Within r2SCAN+rVV10, the reaction C4H9S* + H2 → BuSH + H* at a full inhibitor layer of butanethiol (bound by BuSH → C4H9S* + ½ H2; 5.6 per nm²) on clean TiN(100) (1.78 nm² of surface per supercell) (remark: an unconfirmed saddle) is found to have a H–S separation at the saddle point for the bond that forms of 1.40 Å, a transition-state distance of the cleaved H-H bond of 1.43 Å, a shorter of the two scissile sulfur–titanium bond distances at the transition state of 2.65 Å, a longer of the two scissile S–Ti bond lengths in the TS geometry of 3.67 Å and a lower bound on the saddle-point imaginary frequency of 62 cm-1.
Within r2SCAN+rVV10, the reaction C4H9S* + H2O → BuSH + OH* at a full inhibitor layer of butanethiol (bound by BuSH + OH* → C4H9S* + H2O; 3.1 per nm²) on amorphous Ta2O5 with 4.7 OH per nm² (1.27 nm² cell) (remark: one patch of a glass that a learned potential made; the slab has a lower form) is found to have a H–S separation at the saddle point for the bond that forms of 1.55 Å, an O–Ta separation at the saddle point for the bond that forms of 2.07 Å, a dTS(O–H) of the bond cleaved in the reaction of 1.31 Å, a dTS(S–Ta) of the bond cleaved in the reaction of 2.64 Å, a lower bound on the saddle-point imaginary frequency of 968 cm-1 and a ZPE correction to the transition-state energy, relative to the separated reactants of -0.05 eV.
Within r2SCAN+rVV10, the reaction CH3S* + H2 → MeSH + H* at a full inhibitor layer of methanethiol (bound by MeSH → CH3S* + ½ H2; 6.1 per nm²) on clean (111) surface of copper (1.48 nm² of surface per supercell) is found to have a H–S separation at the saddle point for the bond that forms of 1.66 Å, a transition-state distance of the cleaved H-H bond of 1.07 Å, a smallest of the 3 scissile sulfur–copper bond distances at the transition state of 2.31 Å, a longest sulfur–copper distance in the transition state among the 3 such bonds broken in the reaction of 3.06 Å, a lower bound on the saddle-point imaginary frequency of 950 cm-1 and a ZPE correction to the transition-state energy, relative to the separated reactants of 0.02 eV.